formula  space group  theory  excess enthalpy over a mechanical mixture of R3̄m Rb₃Au₃Sb₂ and R3̄m K₃Au₃Sb₂ [meV/atom]
KRb₂Au₃Sb₂  No. 166  r2SCAN+D3(BJ)  20.01